[DFT-PBE] tetragonal Ba2PbHf3O9 in P4/mmm, -1.5% biaxial strain parallel to (110): lattice constant a = 4.177 Å, lattice constant c = 12.36 Å, density = 8.944 g/cm³, mean distance to the nearest neighbour = 2.239 Å, shortest distance from Pb to its first shell of neighbours = 2.915 Å, longest distance from Pb to its first shell of neighbours = 2.991 Å
[DFT-PBEsol] rhombohedral Al5Cl9 in R-3c, P = 6 GPa: lattice constant a = 10.97 Å, lattice constant c = 15.67 Å, density = 2.771 g/cm³, mean distance to the nearest neighbour = 2.418 Å, mean distance from the Al site to its first shell of neighbours = 2.943 Å
[DFT (LDA)] tetragonal RuNiAl2 in P4/mmm, uniaxial strain ε = +1.2% along [001]: lattice constant a = 2.938 Å, lattice constant c = 5.691 Å, density = 7.224 g/cm³, mean distance to the nearest neighbour = 2.514 Å, shortest distance from Ni to its first shell of neighbours = 2.510 Å, longest distance from Ni to its first shell of neighbours = 2.938 Å
[DFT-PBEsol] tetragonal Sr2MnFeO6 in P4/mmm: lattice constant a = 3.793 Å, lattice constant c = 7.597 Å, density = 5.804 g/cm³, mean distance to the nearest neighbour = 2.052 Å
[DFT-PBE] DyNiAs2 in P4/nmm: lattice constant a = 3.960 Å, lattice constant c = 9.370 Å
[DFT-r2SCAN] monoclinic HfZrTi2O8 in P2, uniaxial strain ε = +0.5% along [010]: lattice constant a = 4.767 Å, lattice constant b = 5.664 Å, lattice constant c = 5.037 Å, density = 6.026 g/cm³, mean distance to the nearest neighbour = 1.917 Å, shortest distance from Zr to its first shell of neighbours = 2.040 Å
[DFT-PBEsol] willemite-II Si3N4 in I-43d, at 2 GPa: lattice constant a = 6.441 Å, density = 3.487 g/cm³, mean distance to the nearest neighbour = 1.744 Å, shortest distance from N to its first shell of neighbours = 1.744 Å, longest distance from N to its first shell of neighbours = 1.744 Å, change in volume = -0.758 % [measured: Si3N4 (phase not stated) at ambient pressure: density 3.18 g/cm³ (ceramic, >99% pure)]
[DFT-PBE] trigonal Pb3Ge2Si in P3m1, P = 0.5 GPa: lattice constant a = 4.497 Å, lattice constant c = 11.03 Å, density = 6.833 g/cm³, mean distance to the nearest neighbour = 2.743 Å, shortest distance from Ge to its first shell of neighbours = 2.763 Å, longest distance from Ge to its first shell of neighbours = 2.781 Å